Computed values

- non-crystalline Ga-Zn oxide of metal composition Ga:Zn = 1:1, O atom (bonded to 1 Ga and 2 Zn; 3.99 Å from the defect) at an O vacancy holding one H (charge +1; as H on metal; the missing O was bonded to 2 Ga and 1 Zn; nearest metals Ga at 1.8 Å, Ga at 1.9 Å, Zn at 2.6 Å, Zn at 2.9 Å and Ga at 3.3 Å): HSE06 on r²SCAN geometries (remark: such values missed their lab check; a learned potential made the glass) ¹⁷O quadrupolar coupling constant C_Q 5.29 MHz